First-principles data

We ran PBEsol Born charges on the cell's unreacted N-H bonds (2, held in place) around the step N-H* + SiMe3(NMe2) → N-SiMe3* + HNMe2 on (NH2 + H)/Si(100)-(2×1) with one pair on every dimer and all pairs oriented alike along the row (1.2 nm² surface cell) (remark: not checked against measurements; the product may have lower forms; rough, from few k-points) and found that its summed infrared intensity of their stretches (after the step, field normal to the surface) is 2 km/mol. When the cell's unreacted O-H bonds (16, held in place) around the step O-H* + SiMe3(NMe2) → O-SiMe3* + HNMe2 on α-Al2O3(0001) (hydroxylated, bridging OH: 15.3 nm⁻²) (1.4 nm² surface cell) is calculated with PBEsol Born charges (remark: not checked against measurements; rough, from few k-points), the summed infrared intensity of their stretches (before the step, field normal to the surface) is 97 km/mol. When the cell's unreacted Ge-H bonds (4, held in place) around the step O-H* + Hf(NEtMe)4 → O-Hf(NEtMe)3* + HNEtMe on (OH + H)/Ge(100)-(2×1) with one pair on every dimer and all pairs oriented alike along the row (1.3 nm² surface cell) is calculated with PBEsol Born charges (remark: not checked against measurements; the product may have lower forms; rough, from few k-points), the summed infrared intensity of their stretches (after the step, field normal to the surface) is 54 km/mol. When the cell's unreacted O-H bonds (5, held in place) around the step O-H* + SiH3(NiPr2) → O-SiH3* + HNiPr2 on α-cristobalite SiO2(101) with 4.9 single silanols per nm² (1.6 nm² cell) is calculated with PBEsol Born charges (remark: not checked against measurements; the product may have lower forms; rough, from few k-points), the summed infrared intensity of their stretches (after the step, field normal to the surface) is 38 km/mol. We ran PBEsol Born charges on the cell's unreacted Si-H bonds (3, held in place) around the step Si-H* + HfCl4 → Si-HfCl3* + HCl on H/Si0.5Ge0.5(100)-(2×1) with two H per dimer (one on each atom) (1.2 nm² surface cell) (remark: not checked against measurements; one random arrangement of the alloy; rough, from few k-points) and found that its summed infrared intensity of their stretches (before the step, field normal to the surface) is 39 km/mol.